Calculated properties

r2SCAN+rVV10 predicts that Ba8Bi5Se (#82) has a cell volume per atom of 41 Å3/atom.